compound & space group & case & method & remark & electron affinity χ [eV] \\
\hline
(100)-oriented orthorhombic CsAuS surface & Cmcm, orthorhombic & 10.4 Å thin film & HSE06 hybrid DFT & - & 1.76 \\
(11-20)-oriented hexagonal Sc$_2$PAs surface & P6$_3$/mmc, hexagonal & 7.5 Å thin film & HSE06 hybrid DFT & doubtful: this k-mesh is coarse for a metal & 4.06 \\
SnGe4 & I41/a & (101) surface, 9.9 Å film, hydrogen-capped & HSE06 hybrid DFT & - & 3.35 \\
Sr2BiI & R-3m & (11-20) surface, 9.7 Å film & r2SCAN meta-GGA & - & 2.58 \\
(010)-oriented monoclinic Rb$_2$CdZn$_2$S$_4$ surface & C2/m, monoclinic & 7.7 Å thin film & r²SCAN+D4 & - & 2.87 \\
trigonal Fe$_2$Ga$_2$S$_5$ & P-3m1, trigonal & two-dimensional crystal, 1-layer-thick film & r2SCAN meta-GGA & not the ground state & 3.93 \\
(010)-oriented monoclinic SrCa$_4$O$_5$ surface & C2/m, monoclinic & 6.8 Å thin film & HSE06 hybrid DFT & - & 1.10 \\
(110)-oriented monoclinic LaBiO$_2$Se surface & P2$_1$/m, monoclinic & 10.3 Å thin film & TASK & - & 2.07 \\
(001)-oriented barite-type TlO$_4$Cl surface & - & 7.5 Å thin film & HSEsol+SOC & - & 2.56 \\
(010)-oriented monoclinic Pb$_5$STe$_4$ surface & C2/m, monoclinic & 9.0 Å thin film & r²SCAN+rVV10 & - & 3.71 \\
(11-20)-oriented trigonal Sr$_2$CdO$_3$ surface & P-3m1, trigonal & 10.6 Å thin film & r2SCAN meta-GGA & - & 1.80 \\
BaSnNb2O8 & C2/m & (110) surface, 10.0 Å film & r2SCAN meta-GGA & - & 2.51 \\
CaAl$_2$Te$_4$ & - & (100) thin film, about 12 Å thick, orientation given in the ordered crystal's axes, with sulfur in place of the outermost tellurium & DFT-LDA & - & 3.97 \\
(100)-oriented orthorhombic FrAuSe surface & Cmcm, orthorhombic & 7.3 Å thin film & r2SCAN meta-GGA & - & 2.11 \\
(100)-oriented orthorhombic Ag$_2$SiSe$_3$ surface & Cmc2$_1$, orthorhombic & 12.0 Å thin film & HLE16 & - & 5.13 \\
Cr2Ag2SbS6 & C2/m & (010) surface, 10.7 Å film & DFT (PBEsol) & - & 4.66 \\